Simulation summary

Formula, System, Method, Remark, Result
clean Al(111), "band of the Al-Si stretch of Si bonded to Al and three C (mixed with the motion of the slab's own bonds; 2 modes per cell) at the reacting site before the step SiMe3* → SiMe2* + Me* (earlier: SiMe3(NMe2) dissociates at its bond to NMe2), 1.1 nm² cell", r2SCAN+rVV10, not checked against measurements, absolute IR intensity A per cell (E-field perpendicular to the surface) 1.4 km/mol
oxygen interstitial (O_i) in amorphous InGaZnO4, "at a site where it rests at charge 0 as a peroxide ion, with O bonded to Ga at 1.87 Å, Zn at 2.24 Å, and O bonded to Zn at 2.02 Å, Zn at 2.17 Å, In at 2.31 Å, Fermi level at the conduction band minimum, against ½O2", DD-PBE0, "a learned potential made the glass; not checked against measurements, and a related check on crystals missed; one site in one model", E^f (q = -2) -1.77 eV